Calculations on the (11-20) surface of ScAlN2 (space group P3m1) (5.0 Å film) with DFT-HSE06 yield an electron affinity (EA) of 2.20 eV.
Calculations on neutral interstitial N (N_i) in ThCr2Si2-type BaRh2As2 (space group I4/mmm) (simulation box of 25 atoms) with DFT-PBEsol yield a density of states within about 0.4 eV of the Fermi energy of 0.518 states/eV per atom.
Calculations on SnGeBi2Sb2Te8 (space group P2) with DFT-r2SCAN yield a V/N of 34.7 Å³ per atom.
With DFT-PBEsol, we obtain for In5GaSb6 (space group Pm) a polycrystalline shear modulus in the Voigt-Reuss-Hill approximation of 15.46 GPa and a VRH-averaged elastic modulus E of 41.49 GPa.